{"compound": "Ti2Rh", "space_group": "I4/mmm", "system": "-2% uniaxial strain along [001]", "method": "r2SCAN", "electronic DOS in a window of about ±0.2 eV centered on the Fermi energy [states/eV per atom]": 0.448, "mean magnitude of the group velocity on the Fermi surface [10⁵ m/s]": 4.165, "E_strain [meV/atom]": 3.704, "uniaxial normal stress (compression negative) [GPa]": -3.943}
{"compound": "Hg5 Pt1", "space_group": "Cmmm, orthorhombic", "method": "HSE06", "remark": "doubtful: it relaxed to a cell whose proportions differ from the given one's by over 8%", "electronic DOS in a window of about ±0.2 eV centered on the Fermi energy [states/eV per atom]": 0.304}
{"compound": "Hf2AlC MAX phase", "space_group": "P63/mmc, hexagonal", "method": "PBEsol", "electronic DOS in a window of about ±0.2 eV centered on the Fermi energy [states/eV per atom]": 0.282, "modulus of rigidity (Hill average) [GPa]": 111.0, "Young's modulus (Voigt–Reuss–Hill average) [GPa]": 264.9, "second-order elastic constant C11 [GPa]": 303.9, "second-order elastic constant C12 [GPa]": 68.96, "second-order elastic constant C13 [GPa]": 70.59}
{"compound": "B1 Pt6 Y2", "space_group": "Fm-3m, cubic", "system": "at the lattice parameters of Y2Ni6B", "method": "optB86b-vdW", "electronic DOS in a window of about ±0.2 eV centered on the Fermi energy [states/eV per atom]": 0.643}